First-principles data

When V_O+F near the a-Al2O3/SnO(001) interface (2.7 angstroms inside the SnO from interface 1) is calculated with r²SCAN+rVV10 (remark: one site in one model; its depth differs with its charge; not checked against measurements), the binding energy of F relative to a free F atom (positive if bound), charge state 0 before and after binding is 4.95 eV.
We ran r2SCAN on V_O with added F near the a-HfO2/a-SiO2 interface (model 2) (d_int = 0.3 Å (in a-HfO2, from interface #1)) (remark: one site in one model; not checked against measurements) and found that its binding energy of F relative to a free F atom (positive if bound), charge state +1 before and after binding is 6.97 eV and its detachment energy of fluorine as a free atom when the Fermi level lies at the conduction band edge of amorphous HfO2 is 4.44 eV.
We ran HISS on a near-interface V_As plus F for Al2O3 on In-terminated InAs(001) (interface 1 (cation-terminated upper (001) face of InAs under Al2O3), 2.0 Å into InAs) (remark: one site in one model; includes a wider rearrangement of the stack; the defect moves or rebonds away from this site; not checked against measurements) and found that its binding energy of F relative to a free F atom (positive if bound), charge state 0 before and after binding is 4.14 eV.
When near-interface Al_In plus F in an a-HfO2/a-In2O3 stack (d_int = 6.7 Å (in a-In2O3, from interface #1)) is calculated with HSE06 (remark: one site in one model; includes a wider rearrangement of the stack; not checked against measurements), the binding energy of F relative to a free F atom (positive if bound), charge state 0 before and after binding is 2.28 eV, the Eb(F) at EF = EV of a-In2O3 (vs. free F atom, Eb > 0 means bound) is 5.74 eV, the binding energy of F relative to a free F atom (positive if bound), Fermi level at midgap of amorphous In2O3 is 3.70 eV and the detachment energy of fluorine as a free atom when the Fermi level lies at the conduction band edge of amorphous In2O3 is 3.06 eV.